Computed values

We ran r2SCAN on CuLi$_{5}$N$_{2}$ (space group #191) and found that its mass density is 2.43 g cm⁻³, its decomposition energy (negative if stable) is 7 meV atom⁻¹ and its crystal binding energy relative to isolated atoms is 3.09 eV/atom. We ran r2SCAN on KCuF4 (space group I4/mcm) and found that its mass density is 3.23 g cm⁻³ and its crystal binding energy relative to isolated atoms is 3.53 eV/atom. When Sc2ZrAs2Se2 (space group R3m) is calculated with r2SCAN+rVV10, the mass density is 5.14 g cm⁻³, the decomposition energy (negative if stable) is 88 meV atom⁻¹, the crystal binding energy relative to isolated atoms is 5.27 eV/atom and the density of states at the Fermi level is 0.19 per eV per atom. In experiments on ZrSnTe (P4/nmm), the density is 7.826 g/cm³ (tetragonal, calculated from X-ray cell). We ran r2SCAN on ZrSnTe (space group P4/nmm) and found that its mass density is 7.61 g cm⁻³, its decomposition energy (negative if stable) is -31 meV atom⁻¹, its crystal binding energy relative to isolated atoms is 4.52 eV/atom and its density of states at the Fermi level is 0.22 per eV per atom.